DFT (r2SCAN) run on SrSnV2O8 in P-3m1 finished: volume = 15.4 Å³ per atom
OFR2 run on MgTaRh2 in P4/mmm finished: near-Fermi-level density of states (DOS, window half-width ≈ 0.2 eV) = 0.729 states/eV per atom, Fermi-surface average of vF = 3.798 10⁵ m/s
DFT (r2SCAN) run on V3TiZr2O2 in Imm2 finished: volume = 13.6 Å³ per atom
DFT-PBEsol run on Ca2Pd2Zn in C2/m finished: volume = 20.7 Å³ per atom